DFT results

amorphous HfO$_2$ with a starting OH coverage of 6.7 nm⁻² and an adsorbed HCl loading of 1.7 nm⁻², 1.20 nm² cell by r2SCAN+rVV10 (remark: one patch of a glass that a learned potential made) -> mean Bader charge before the modification (surface O bonded to 1 H of the added atoms) -1.27 e, mean Bader charge after the modification (surface O bonded to 1 H of the added atoms) -1.25 e